{"compound": "BiAsO4", "space_group": "I41/a, tetragonal", "method": "r2SCAN", "phonon thermal conductivity κph in the direction where it is highest, from the Boltzmann equation with r2SCAN at 300 K [W/m-K]": 2.89}
{"compound": "Ag2InGaS4", "space_group": "I-4, tetragonal", "method": "r2SCAN", "phonon thermal conductivity κph in the direction where it is highest, from the Boltzmann equation with r2SCAN at 300 K [W/m-K]": 0.87}
{"compound": "RbBSe3", "space_group": "P21/c", "method": "r2SCAN", "phonon thermal conductivity κph in the direction where it is highest, from the Boltzmann equation with r2SCAN at 300 K [W/m-K]": 0.86}
{"compound": "SmAgO2", "space_group": "R-3m, rhombohedral", "method": "r2SCAN", "phonon thermal conductivity κph in the direction where it is highest, from the Boltzmann equation with r2SCAN at 300 K [W/m-K]": 8.36}